Rb2Y2Te3Se [P3m1] by r2SCAN+rVV10 → average QTAIM atomic volume of Rb 29.2 Å3, average QTAIM atomic volume of Y 16.3 Å3, average QTAIM atomic volume of Te 48.7 Å3, average QTAIM atomic volume of Se 41.4 Å3
TaRuAs [P-6m2] by DFT-r2SCAN → average QTAIM atomic volume of Ta 13.6 Å3, average QTAIM atomic volume of Ru 16.3 Å3, average QTAIM atomic volume of As 15.7 Å3
C12H10Cl2CuN2O5 [P-1] by r2SCAN+rVV10 → average QTAIM atomic volume of N 12.7 Å3, average QTAIM atomic volume of H 4.0 Å3, average QTAIM atomic volume of Cu 11.5 Å3, average QTAIM atomic volume of C 8.8 Å3, average QTAIM atomic volume of O 17.1 Å3, average QTAIM atomic volume of Cl 29.1 Å3
C9H6CoN8O2 [C2] by r2SCAN+rVV10 → average QTAIM atomic volume of Co 9.0 Å3, average QTAIM atomic volume of C 8.4 Å3, average QTAIM atomic volume of O 14.6 Å3, average QTAIM atomic volume of N 15.6 Å3, average QTAIM atomic volume of H 5.1 Å3
BaCaAs2O7 [P-1] by DFT-r2SCAN → average QTAIM atomic volume of Ba 24.4 Å3, average QTAIM atomic volume of Ca 12.1 Å3, average QTAIM atomic volume of As 7.8 Å3, average QTAIM atomic volume of O 16.2 Å3
TiCu5Sn2 [P4/mmm] by DFT-r2SCAN → average QTAIM atomic volume of Ti 11.0 Å3, average QTAIM atomic volume of Cu 13.5 Å3, average QTAIM atomic volume of Sn 19.1 Å3
C2H10CrN2O4 [P2_12_12_1] by r2SCAN+U+rVV10 → average QTAIM atomic volume of N 13.4 Å3, average QTAIM atomic volume of H 3.8 Å3, average QTAIM atomic volume of Cr 7.4 Å3, average QTAIM atomic volume of C 7.7 Å3, average QTAIM atomic volume of O 18.4 Å3
Zr2PdGa [Amm2] by DFT-r2SCAN → average QTAIM atomic volume of Zr 15.9 Å3, average QTAIM atomic volume of Pd 23.4 Å3, average QTAIM atomic volume of Ga 21.2 Å3
Y2PdPt [P4/mmm] by DFT-r2SCAN → average QTAIM atomic volume of Y 14.9 Å3, average QTAIM atomic volume of Pd 26.0 Å3, average QTAIM atomic volume of Pt 29.1 Å3
TlAgPb2Cl6 [R3] by r2SCAN+rVV10 → average QTAIM atomic volume of Tl 32.9 Å3, average QTAIM atomic volume of Ag 21.1 Å3, average QTAIM atomic volume of Pb 24.9 Å3, average QTAIM atomic volume of Cl 32.1 Å3
Ba4Sc3UO12 [Im-3m] by DFT-r2SCAN → average QTAIM atomic volume of Ba 22.8 Å3, average QTAIM atomic volume of Sc 8.3 Å3, average QTAIM atomic volume of U 13.3 Å3, average QTAIM atomic volume of O 14.0 Å3
ScNi2Al5 [Immm] by DFT-r2SCAN → average QTAIM atomic volume of Sc 12.8 Å3, average QTAIM atomic volume of Ni 29.6 Å3, average QTAIM atomic volume of Al 10.4 Å3
CsHI4 [P-1] by r2SCAN+rVV10 → average QTAIM atomic volume of Cs 40.6 Å3, average QTAIM atomic volume of H 7.1 Å3, average QTAIM atomic volume of I 50.2 Å3
CuPtTe4 [P2/m] by r2SCAN+rVV10 → average QTAIM atomic volume of Cu 13.8 Å3, average QTAIM atomic volume of Pt 20.6 Å3, average QTAIM atomic volume of Te 27.8 Å3
K3PuSe4 [P2/c] by r2SCAN+rVV10 → average QTAIM atomic volume of K 22.1 Å3, average QTAIM atomic volume of Pu 20.0 Å3, average QTAIM atomic volume of Se 41.6 Å3
Sc4Al3 [P6/mmm] by DFT-r2SCAN → average QTAIM atomic volume of Sc 16.5 Å3, average QTAIM atomic volume of Al 25.1 Å3